Computed values

Calculations on CdSnSbAs (I212121) with r2SCAN+rVV10 yield a density of 5.71 g/cm³, an energy above competing phases of 21 meV/atom, a cohesive energy of 2.76 eV/atom and a states at Fermi level of 0.00 per eV per atom.
With r2SCAN meta-GGA, we obtain for rhombohedral SrRu2O8 (R-3) an elongation of the equilibrium shape of 1, a flatness of the equilibrium shape of 1.21, a share of the equilibrium shape on its main form of face of 43 %, a mean surface energy of the equilibrium shape of 0.21 J/m², a formation energy of a 5 nm particle of -1.255 eV per atom and a sphericity of the equilibrium shape of 0.88.
Calculations on Mo3Zn2N (P4132) with r2SCAN meta-GGA yield a bulk modulus of 242 GPa.
With the study of a defect (r2SCAN+rVV10, against HSE06's band edges), we obtain for a Cr_{Ag} center in monoclinic Ag2CdSnSeS3 (Cm) a defect's formation energy in mid-gap, under the growth that favours it of 1.73 eV.
Calculations on monoclinic K2GeTe3 (C2/m) with HSE06 hybrid DFT yield a calculated least direct gap of 1.18 eV and a calculated band gap with spin-orbit coupling of 0.91 eV.
With r2SCAN+rVV10, we obtain for triclinic Ag2HgGeTeS3 (P1) a density of 6.10 g/cm³, an energy above competing phases of 39 meV/atom and a cohesive energy of 3.08 eV/atom.
With r2SCAN meta-GGA, we obtain for Ru4AlSi3 (I4/mmm) a volume of 12.5 Å³/atom.
Calculations on the (1-10) surface of W11Al4 (P-1) with r2SCAN meta-GGA yield a surface energy of 3.12 J/m2.
With r2SCAN+rVV10, we obtain for X2-Lu2SiO5 (C2/c) an energy of formation of -3.67 eV/atom.
With r2SCAN+rVV10, we obtain for Pd5Se2 (C2/c) a volume of 16.2 Å³/atom.
With r2SCAN meta-GGA, we obtain for trigonal Mg2TiIr3(10-10) surface (P-3m1) a work function of 4.03 eV.
With r2SCAN meta-GGA, we obtain for monoclinic Sr2MgWO6(11-3) surface (P21/c) a surface energy of 1.23 J/m2.